Computed values

| formula | space group | system | method | remark | result |
|---|---|---|---|---|---|
| COS | R3m | -1% biaxial strain in the (10-10) plane | r2SCAN+rVV10 | - | electron band mass 1.48 m_0 |
| In4AsSb3 | Pmm2 | - | AM05 | doubtful: it includes the strain energy of another functional's geometry | energy per atom referenced to the I-42m atomic arrangement 1.693 meV per atom |
| Ti5CrMn6 | Immm | - | BEEF-vdW | - | calculated VBM–CBM gap 0.00 eV |
| NiCo2Fe2 | R3m | - | TPSS | - | electronic DOS in a window of about ±0.2 eV centered on the Fermi energy 0.896 states/eV per atom; spin polarisation near the Fermi level -52.66 %; largest local magnetic moment (spin contribution) 2.476 μ_B |
| In3Al3P2As4 | P3m1 | +1.5% biaxial strain in the (0001) plane | DFT-HSE06 | - | V/N 25.2 Å3/atom |
| ZrHfC2 | P4/mmm | - | DFT (LDA) | - | electronic DOS in a window of about ±0.2 eV centered on the Fermi energy 0.143 states/eV per atom |
| AlCu5Co2 | R-3m | +0.75% uniaxial strain along [0001] | DFT-r2SCAN | - | net magnetization 0.45 μ_B/atom |
| Zn2CoMn | I4/mmm | at 6 GPa | PBEsol+DMFT | - | largest screened d-shell local moment in the paramagnetic phase 3.069 μ_B; max. instantaneous d moment 3.282 μ_B |
| AlIr3 | I4/mcm | +1% biaxial strain in the (001) plane | PET-MAD-S 1.6 (machine-learned potential) | - | V/N 14.1 Å3/atom |
| Hg3ZnSTe3 | R3m | +1.8% shear strain between [11-20] and [0001] | GW (G₀W₀@r2SCAN) | - | calculated direct gap E_g,dir 0.332 eV |
| C2HgN2Se2 | Cmce | - | r2SCAN+D3(BJ) | - | mass density 4.484 g cm⁻³; mean nearest-neighbor separation 1.585 angstrom; a-axis length 6.364 angstrom; b-axis lattice constant 13.05 angstrom; c lattice constant 7.323 angstrom; mean first-shell distance ⟨R⟩ for the Se site 2.208 angstrom |
| Ni4ZrHf2Si4 | Immm | - | DFT-r2SCAN | - | V/N 13.9 Å3/atom |